LuOsPd in P63/mmc by DFT-r2SCAN → ΔEf -0.3 eV atom⁻¹